Computed values

HLE17 predicts that BiSO [I4/mmm] has a calculated energy gap of 1.23 eV. HSE12s gives K₂SiAsP [Ima2] a calculated energy gap of 1.76 eV. HSE06 hybrid DFT gives Rh₂ZnPdBi₈ [Fmmm] a calculated energy gap of 0.00 eV. M06-2X predicts that Ga4Al2AsSb5 [C2] has a calculated energy gap of 3.33 eV. rMS-RPBEl predicts that NpCuPO [P4/nmm] has a calculated energy gap of 0.00 eV. HSE06 hybrid DFT predicts that Y5Se7 [C2/m] has a calculated energy gap of 0.00 eV. HSE06 hybrid DFT gives BaSrGeAs₂ [P2₁] ((001) biaxial strain, ε∥ = +1.5%, ε⊥ = 0) a calculated energy gap of 1.01 eV. HSE06 hybrid DFT gives Hf₂Rh₂GaAl [P6̄m2] (lattice parameters set to Ti₂Rh₂GaAl values) a calculated energy gap of 0.00 eV. r2SCAN meta-GGA gives SrAuSeF [P4/nmm] a calculated energy gap of 0.66 eV. DFT (PBEsol) gives CrPd₄Au₃ [I4/mmm] (FM ordering) a calculated energy gap of 0.00 eV. HSEsol gives Ti₃Mo₄ [I4/mmm] (biaxially strained by -0.8% in the (001) plane) a calculated energy gap of 0.00 eV. HSE06+D3(BJ) gives Zr₃PtS₈ [P3̄m1] a calculated energy gap of 1.30 eV. PBE0 gives Sb₂Se₃ [R3̄c] a calculated energy gap of 1.32 eV. Experimentally, Sb2Se3 (orthorhombic, Pnma) has a band gap of 1.2 eV. HSE06+D3(BJ) gives HfSe2 [R-3m] a calculated energy gap of 1.04 eV. Experimentally, HfSe2 (CdI2 type, P-3m1) has a band gap of 1.13 eV (indirect, optical absorption). DFT (PBEsol) gives Cs₂LiRhF₆ [P3̄m1] (-2% strain applied along the [112̄0] axis) a calculated energy gap of 2.20 eV. DD-RSH-CAM predicts that C6HBr2N3O6 [C2] (at 1.5 GPa) has a calculated energy gap of 4.67 eV.